According to r²SCAN, GaAl$_2$As$_3$ (Pmn2$_1$) has a calculated E$_g$ (direct) of 1.729 eV.

According to r²SCAN+rVV10, Bi$_{Se}$ (site 1 of 2) in Mo$_2$VSe$_2$Te$_4$ (P3m1) (substitution level 1/8) has a substitution energy E$_{sub}$ of 1.73 eV.

At the r²SCAN+D3(BJ) level, a sheet of InGa3Se3S (Pm) (1 layer) shows a calculated band-gap energy of 2.32 eV.

At the r²SCAN level, Ag$_{V}$ in VIr$_3$ (Pm$\bar{3}$m) (substitution level 1/8) shows a unit cell dimension a of 3.821 Å, a mean dopant-site bond length (CN = 12) of 2.764 Å and a ΔV/V (per-atom volumes) of 0.892 %.